DFT results

r²SCAN gives Au5In2Ge2 in C2/m a L* value of 87, a CIELAB a* of -1, a CIELAB yellow-blue coordinate b* of 0.00 and a CIELAB chroma C* of 1.